[r2SCAN meta-GGA] hexagonal GdZn3N3 [#194]: splitting between the top valence band and the next same-spin band = 0.00 eV
[r2SCAN meta-GGA] cubic Rb2ScPuO6 [#225]: splitting between the top valence band and the next same-spin band = 0.00 eV